formula & space group & theory & bulk modulus [GPa] \\
\hline
WNb$_2$Se$_2$S$_4$ & Cm & r2SCAN+rVV10 & 52 \\
cobalt aluminum chloride CoAl$_2$Cl$_8$ & C2/c & r2SCAN+U+rVV10 & 13 \\
thallium mercury telluride Tl$_2$Hg$_3$Te$_4$ & C2/c & r2SCAN+rVV10 & 25 \\
PdCu8 & I4/mmm & r2SCAN & 167 \\
La$_7$Zn$_3$ intermetallic & C2/m & r2SCAN & 35 \\
C8H20AlNO & P-1 & r2SCAN+rVV10 & 11 \\
hexagonal LaBr$_3$ & - & r2SCAN+rVV10 & 33 \\
ZrTiPd2 & P21/m & r2SCAN & 145 \\
AlSiCN & P3m1 & r2SCAN & 217 \\
barium platinate & P6$_{3}$cm, hexagonal & r2SCAN & 78 \\
Ni$_2$AuIn intermetallic & P4/mmm & r2SCAN & 164 \\
SnCl$_4$·2H$_2$O & Pbcn & r2SCAN+rVV10 & 14 \\
La2Rh3IrSi4 & P-4m2 & r2SCAN & 136 \\
silver niobium fluoride AgNbF$_6$ & R$\bar{3}$ & r2SCAN & 11 \\
potassium strontium copper hydride KSrCuH$_4$ & P2$_1$/m & r2SCAN & 23 \\
Y$_4$NiRu$_2$ intermetallic & R$\bar{3}$m & r2SCAN & 88 \\
MnLaGeO$_5$ & P$\bar{1}$ & r2SCAN+U & 124 \\
Sr2Rh3IrGa4 & P-4m2 & r2SCAN & 108 \\
La$_2$Au$_4$Al$_3$Sn intermetallic & P$\bar{4}$m2 & r2SCAN & 98 \\
1T-NbTe2 & P-3m1 & r2SCAN+rVV10 & 34 \\
Sc$_3$MnPt$_4$ intermetallic & P4/mmm & r2SCAN & 154 \\
VRh$_4$Zn$_3$ intermetallic & R$\bar{3}$m & r2SCAN & 212 \\
CaCuP & P-6m2 & r2SCAN & 81 \\
inverse perovskite Ba3PbO & Pm-3m & r2SCAN+rVV10 & 41 \\